Compound & Symmetry & System & Method & Remark & Result \\
\hline
tantalum hafnium nitride TaHf$_{7}$N$_{4}$ & P3m1 & (0001) biaxial strain, ε = -1.6% & r2SCAN+rVV10+SOC & - & density of electronic states g(E) within roughly 0.4 eV on either side of the Fermi level 0.523 states/eV per atom \\
MnFe$_{3}$Co$_{3}$Pt intermetallic & P4mm & - & GGA-PBEsol & not the ground state & enthalpy of formation 0.0 eV atom⁻¹ \\
copper selenide Cu$_{3}$Se$_{2}$ & R32 & (0001) biaxial strain, ε = +1.2% & AM05 & - & density of electronic states g(E) within roughly 0.2 eV on either side of the Fermi level 0.804 states/eV per atom \\
Bi2GaSbTe6 & P1 & - & r2SCAN+rVV10 & - & calculated density 6.801 g/cm³; avg. NN distance r$_{NN}$ 2.849 Å; lattice parameter a 8.487 Å; length of lattice vector b 8.575 Å; c 11.36 Å \\